DFT results

Formula; System; Functional; Remark; pre-reaction complex (PRC) formation energy from the free gas molecule and the empty glass host [eV]
a-SiCN:H with 39 at.% H (modeled as Si36N22C28H54); reaction Si-CH3 + H2 → Si-H + CH4 of one molecule with one Si-CH3 bond, at a representative 1.88 Å Si–C bond, with the attacked Si coordinated by 4 C, and the leaving C by 3 H and 1 Si at 107°, 113° and 115° to that bond; PBE0-D3(BJ) on r2SCAN+rVV10 geometries; "not checked against measurements; the glass is a bond-switching model"; -0.14
organosilicate glass (SiCOH) with two methyl groups to three Si (modelled as Si27C18O45H54); reaction Si-CH3 + HF → Si-F + CH4 of one molecule with one Si-CH3 bond, at one 1.83 Å bond picked for a low transition state, with the attacked Si bonded to 3 O and 1 C, and the leaving C to 3 H and 1 Si at angles of 109°, 110° and 113° to the bond; r2SCAN+rVV10; "not checked against measurements; the glass is a bond-switching model"; -0.43
a-SiCN:H with 21 at.% H (modeled as Si46N32C26H28); reaction Si-H + HF → Si-F + H2 of one molecule with one Si-H bond, at one 1.49 Å bond picked as typical, with the attacked Si bonded to H at 1.49, N at 1.87, C at 1.88 and C at 1.98 Å, and the leaving H to 1 Si; r2SCAN on r2SCAN+rVV10 geometries; "not checked against measurements; the glass is a bond-switching model; this glass's gap and easiest reactions may be those of defects"; -0.35
non-crystalline Si3N4; reaction Si-N + H2 → Si-H + H-N of one molecule with one Si-N bond, for one representative 1.74 Å Si–N bond, attacked Si coordinated by 4 N, leaving N by 3 Si, at 93° and 145° to the breaking bond; r2SCAN+rVV10; "not checked against measurements; a learned potential made the glass"; 1.26